## Sc2RhIn (Fm-3m)
r2SCAN meta-GGA results
D<sub>calc</sub>: 6.60 g/cc
E<sub>compound</sub> − E<sub>competing</sub> phases: 134 meV/atom
cohesive energy per atom: 4.66 eV atom⁻¹
total density of states (TDOS) at E<sub>F</sub>: 0.55 per eV per atom